| Crystal | Symmetry | System | Theory | Computed band-gap energy [eV] |
|---|---|---|---|---|
| Br5Cs2MoO | I4mm, #107 | +3% isotropic strain within the (001) plane | HSE | 2.61 |